DFT-HSE06 run on Ba4Mn2TiSnO11 (P42/mmc) finished: mean altermagnetic splitting in HSE06 = 0.261 eV
a study of an altermagnet's splitting in HSE06 (with r²SCAN+U's k-mesh correction) run on MnFeF6 (C2/c) (remark: from a coarse k-mesh) finished: mean altermagnetic splitting in HSE06 = 0.116 eV
a test of r²SCAN+U's magnetic order (no splitting calculated) run on RbKMnV2O7 (P42/mnm) finished: mean altermagnetic splitting in HSE06 = 0.000 eV
DFT-HSE06 run on Mn2SiO4 (Fddd) finished: mean altermagnetic splitting in HSE06 = 0.174 eV
a test of r²SCAN's magnetic order (no splitting calculated) run on Ca2FeNbO6 (P1) (remark: not an altermagnet) finished: mean altermagnetic splitting in HSE06 = 0.000 eV
a test of r²SCAN's magnetic order (no splitting calculated) run on Mn2TiSe4 (Cmmm) (remark: not an altermagnet, but too close in energy to one to be ranked) finished: mean altermagnetic splitting in HSE06 = 0.000 eV
a test of r²SCAN+U's magnetic order (no splitting calculated) run on Ni2O3 (R-3c) (remark: not an altermagnet) finished: mean altermagnetic splitting in HSE06 = 0.000 eV
a test of r²SCAN's magnetic order (no splitting calculated) run on SrN (C2/m) (remark: not an altermagnet) finished: mean altermagnetic splitting in HSE06 = 0.000 eV